DFT results

Formula & Symmetry & Case & Functional & Result \\
\hline
InP & F-43m & recoiling P atom, 144-atom cell, T = 0 K, struck atom bound to 4 In atoms, initial momentum tilted about 3° from [111] and 68° from the direction of a bonding partner, In atom 4.4 Å forward along the recoil axis at a lateral offset of 2.2 Å & r2SCAN molecular dynamics & maximum excursion d_max of the primary knock-on atom (PKA) following a recoil of 6.91 eV 2.53 angstrom; maximum excursion d_max of the primary knock-on atom (PKA) following a recoil of 8.29 eV 2.89 angstrom; maximum excursion d_max of the primary knock-on atom (PKA) following a recoil of 9.09 eV 3.85 angstrom; maximum excursion d_max of the primary knock-on atom (PKA) following a recoil of 9.95 eV 5.25 angstrom \\
GaP & F-43m & recoiling P atom, struck atom bonded to 4 Ga, 144 atoms per cell, 0 K, momentum transfer along [0.32 -0.48 1], 26° off the direction to a bonded atom, Ga lying 2.1 Å downrange at a lateral offset of 1.0 Å & r2SCAN molecular dynamics & maximum excursion d_max of the primary knock-on atom (PKA) following a recoil of 29.7 eV 5.09 angstrom; maximum excursion d_max of the primary knock-on atom (PKA) following a recoil of 35.7 eV 5.29 angstrom; maximum excursion d_max of the primary knock-on atom (PKA) following a recoil of 42.8 eV 8.01 angstrom \\